First-principles data

Within transition-state theory on r2SCAN+rVV10, (1-ethyl-1,4-cyclohexadiene)(ethylbenzene)ruthenium adsorbed on a-SiO2 surface covered with fluorine at 4.1 atoms/nm² (1.45 nm² cell) (remark: not checked against measurements; crowded by its periodic images; one patch of a glass that a learned potential made; the slab has a lower form) is found to have a k_B T² d ln k_des/dT for molecular desorption at 250 °C of 0.72 eV, a log10 of the desorption prefactor of the molecularly adsorbed species in s⁻¹ at 250 °C of 18.2, a log10(k_des/s⁻¹) for molecular desorption at 150 °C of 9.6, a log10(k_des/s⁻¹) for molecular desorption at 250 °C of 11.3, a log10(k_des/s⁻¹) for molecular desorption at 350 °C of 12.3 and a log10(k_des/s⁻¹) for molecular desorption at 450 °C of 13.1.

MoO2Cl2 adsorbed on a full inhibitor layer of 3-hexyne (bound by hexyne + H* → C6H11*; 2.5 per nm²), less one molecule per cell, on amorphous HfO2 with 6.7 OH/nm² (1.19 nm² cell) was studied in transition-state theory on r2SCAN+rVV10 (remark: not checked against measurements; one patch of a glass that a learned potential made; with estimated vibrations), where its k_B T² d ln k_des/dT for molecular desorption at 400 °C equals 0.90 eV, its log10 of the desorption prefactor of the molecularly adsorbed species in s⁻¹ at 400 °C equals 17.9, its log10(k_des/s⁻¹) for molecular desorption at 250 °C equals 9.2, its log10(k_des/s⁻¹) for molecular desorption at 400 °C equals 11.2 and its log10(k_des/s⁻¹) for molecular desorption at 550 °C equals 12.4.

Bis(ethylcyclopentadienyl)ruthenium adsorbed on a full inhibitor layer of chlorotrimethylsilane (bound by SiMe3Cl → SiC3H8Cl* + ½ H2; 2.5 per nm²), less one molecule per cell, on bare Ru(0001) (1.57 nm² cell) was studied in transition-state theory on r2SCAN+rVV10 (remark: not checked against measurements; a better pose may have been missed; the inhibitors move aside, over an unknown barrier; with estimated vibrations), where its k_B T² d ln k_des/dT for molecular desorption at 250 °C equals 0.74 eV, its log10 of the desorption prefactor of the molecularly adsorbed species in s⁻¹ at 250 °C equals 18.5, its log10(k_des/s⁻¹) for molecular desorption at 150 °C equals 9.7, its log10(k_des/s⁻¹) for molecular desorption at 250 °C equals 11.4 and its log10(k_des/s⁻¹) for molecular desorption at 350 °C equals 12.5.